Simulation summary

According to rev-vdW-DF2//r2SCAN+rVV10, the reaction Sc* + 3 F* + 3 Sn(acac)2(g) → Sc vacancy + Sc(acac)3(g) + 3 SnF(acac)(g) at a top Sc atom (originally bonded to 6 F) on six-coordinated surface site of ScF3(100) (1.62 nm² cell) (remark: r2SCAN+rVV10 missed its lab check on which materials etch; includes a rearrangement of the surface; the vacancy's form may be peculiar to r2SCAN+rVV10) has an overall reaction energy, normalized per atom removed of 2.58 eV. According to a collision-limit estimate on r2SCAN-D4//PBE0-D3(BJ), the gas-phase reaction TiEt → Ti + Et (remark: not checked against measurements; a ground state's spin is unsure) has a maximum possible log10 k∞ at 200 °C, k∞ in s⁻¹ of -9.6, a maximum possible log10 k∞ at 300 °C, k∞ in s⁻¹ of -5.1 and a maximum possible log10 k∞ at 400 °C, k∞ in s⁻¹ of -1.9. At the r2SCAN with HSE06 band edges + a polaron self-interaction correction level, a lithium substitutional on beryllium in wurtzite beryllium monoxide (remark: the host's gap may be too narrow; this method missed its lab check) shows a charge-state transition level (−1/0) referenced to the VBM of 1.85 eV and a charge-state transition level (−1/0) under the CBM of 7.71 eV. According to PBE0-D3(BJ), gaseous SbH2Br has a permanent dipole moment of 2.20 D, a HOMO energy, E_HOMO of -7.52 eV, a calculated HOMO-LUMO energy gap of 5.57 eV, a ZPE of 37.1 kJ/mol, an absolute entropy at 298 K (standard state) of 290 J/(mol K) and a harmonic frequency of the strongest IR band of 1955 cm-1. According to transition-state theory on HSE06-D3(BJ)//r2SCAN+rVV10, the etch step SOCl2(g) → Cl (on 1 Ti) + SOCl (on 1 O and 1 Ti) (SOCl2 breaking its S-Cl bond) on clean TiO2(110) (rutile) (1.15 nm² cell) (remark: not checked against measurements; sensitive to the slab's thickness) has a log10 of the reaction rate per free site (s⁻¹) from the gas at 1 Torr and 600 °C of 3.8, a common logarithm of the elementary-step rate constant in s⁻¹ at 25 °C, referenced to the adsorbed state of 6.5, a common logarithm of the elementary-step rate constant in s⁻¹ at 250 °C, referenced to the adsorbed state of 8.8 and a common logarithm of the elementary-step rate constant in s⁻¹ at 600 °C, referenced to the adsorbed state of 10.1. At the LAK on r2SCAN geometries level, an O atom (bonded to 4 Ga; to 3 Ga without the defect; 3.51 Å from the defect) at interstitial H (charge -1; as H on metal; nearest metals Ga at 1.6 Å, Ga at 2.3 Å, Ga at 2.6 Å, Ga at 2.7 Å and Ga at 3.1 Å) in Ga2O3 in the amorphous state (remark: such values missed their lab check; a learned potential made the glass; usually not the lowest form at this charge; includes a lasting rearrangement of the glass; the sign means little, as η is near 1) shows a ¹⁷O quadrupolar coupling constant C_Q of -3.00 MHz. According to DFT-r2SCAN, interstitial H near the interface of SiO2 on the polar faces of 4H-SiC (1.6 Å into the amorphous SiO2 from interface 1, the Si face, (0001), of 4H-SiC against SiO2, bonded to 1 O at charge +1, bonded to 1 Si at charge -1) (remark: one site in one model; shallow levels aren't counted; its depth differs with its charge) has a q(EF = E_VBM), 4H-SiC of 1 e and a q(EF = EC), 4H-SiC of -1 e. According to rev-vdW-DF2, the band of the antisymmetric Hf-Cl stretch of Cl bonded to Hf (2 modes per cell) at the reacting site after the step HfCl4 → HfCl3* + Cl* on pristine Cu(111) slab (0.9 nm² cell) (remark: the product may have lower forms) has an average length of the stretching bonds of 2.332 angstrom.